1. Sc5PtAu4 (space group P4/mmm), Mg substituting for Sc (site 2 of 3), 1 in 20: PBEsol density of states within about 0.4 eV of the Fermi level 0.762 states/eV per atom
2. tetragonal MgPd2Ag (space group P4/mmm, No. 123), Li_Pd center, 1 out of 16: rev-vdW-DF2 (remark: doubtful: the average over energy may be far from the value at the Fermi level itself, and can even change the other way) density of states within about 0.4 eV of the Fermi level 0.317 states/eV per atom
3. trigonal Y3PdAg2 (space group P-3m1, No. 164): PBEsol density of states within about 0.4 eV of the Fermi level 0.721 states/eV per atom
4. SrScPt2In (space group I-4m2), Hg substituting for In, 1 in 5: BLYP density of states within about 0.4 eV of the Fermi level 0.678 states/eV per atom
5. rhombohedral Ti3TaC2N2 (space group R-3m, No. 166): mBEEF density of states within about 0.4 eV of the Fermi level 0.361 states/eV per atom
6. UAl3 (space group Pm-3m): r2SCAN density of states within about 0.4 eV of the Fermi level 0.621 states/eV per atom, largest spin moment on one atom 2.420 μB
7. tetragonal BaZn3Ga (space group I4mm, No. 107), Zn_i^0 center, 25 atoms per supercell: LDA density of states within about 0.4 eV of the Fermi level 0.430 states/eV per atom
8. monoclinic Pd2AgCu9Sn4 (space group Pm, No. 6), Au_Cu center (site 3 of 9), 1 out of 18: PBEsol density of states within about 0.4 eV of the Fermi level 0.305 states/eV per atom